Simulation summary

gas-phase dissociative electron attachment e⁻ + SiCl2(OtBu) → SiCl(OtBu)⁻ + Cl
functional: B2GP-PLYP-D3(BJ)//ωB97X-D3(BJ)
remark: not checked against measurements
thermodynamic threshold energy at 0 K: 2.38 eV

gas-phase ion-pair formation e⁻ + GeH2Et2 → GeHEt2⁺ + H⁻ + e⁻
functional: ωB97M-V//ωB97X-D3(BJ)
remark: not checked against measurements
thermodynamic threshold energy at 0 K: 9.33 eV

dissociative ionization of gaseous SnCl3(NSi2H6) by electron impact to give SnCl3, rearranged NSi2H6⁺ and 2 outgoing electrons
functional: ωB97M-V//ωB97X-D3(BJ)
remark: not checked against measurements
thermodynamic threshold energy at 0 K: 9.05 eV

the gas-phase ion-pair formation e⁻ + SnMe3(SiH3) → SnMe3⁺ + SiH3⁻ + e⁻
functional: ωB97M-V//ωB97X-D3(BJ)
remark: not checked against measurements
thermodynamic threshold energy at 0 K: 7.74 eV

the gas-phase dissociative ionization e⁻ + IrHCl2 → IrCl2 + H⁺ + 2 e⁻
functional: PBE0-D3(BJ)//ωB97X-D3(BJ)
remark: not checked against measurements
thermodynamic threshold energy at 0 K: 16.33 eV

polar dissociation of an isolated FeI2(CO)3 molecule to FeI(CO)3⁺ and I⁻ by electron impact
functional: B2GP-PLYP-D3(BJ)//ωB97X-D3(BJ)
remark: not checked against measurements; a ground state's spin is unsure
thermodynamic threshold energy at 0 K: 6.47 eV

the gas-phase dissociative ionization e⁻ + AuF → Au⁺ + F + 2 e⁻
functional: CCSD(T)//ωB97X-D3(BJ)
remark: not checked against measurements
thermodynamic threshold energy at 0 K: 12.15 eV

gas-phase dissociative electron attachment e⁻ + SiMe(NMe2)3 → Si(NMe2)3⁻ + CH3
functional: ωB97M-V//ωB97X-D3(BJ)
remark: not checked against measurements
thermodynamic threshold energy at 0 K: 2.91 eV

Cl-atom loss on electron ionization of gaseous NiCl2(AsH3) (products: NiCl(AsH3)⁺ + Cl + 2 e⁻)
functional: CCSD(T)//ωB97X-D3(BJ)
remark: not checked against measurements
thermodynamic threshold energy at 0 K: 11.25 eV

the gas-phase dissociative ionization e⁻ + TeO3 → TeO2 + O⁺ + 2 e⁻
functional: CCSD(T)//ωB97X-D3(BJ)
remark: not checked against measurements
thermodynamic threshold energy at 0 K: 15.41 eV

gas-phase electron-impact dissociative ionization e + ZnCl(NSi2H6) → ZnCl⁺ + NSi2H6 + 2e
functional: PBE0-D3(BJ)//ωB97X-D3(BJ)
remark: not checked against measurements
thermodynamic threshold energy at 0 K: 12.68 eV

gas-phase dissociative ionization e⁻ + Mo(PhEt)(CO) → Mo(PhEt)⁺ + CO + 2 e⁻, PhEt: ethylbenzene
functional: B2GP-PLYP-D3(BJ)//ωB97X-D3(BJ)
remark: not checked against measurements
thermodynamic threshold energy at 0 K: 7.98 eV